First-principles data

Calculations on CdHg2Zn2Se5 (space group I-4m2) with WC (remark: doubtful: it includes the strain energy of another functional's geometry) yield a formation energy of -0.43 eV/atom.

With BLYP, we obtain for CaZn3O4 (space group P-4m2) a formation energy of -2.09 eV/atom.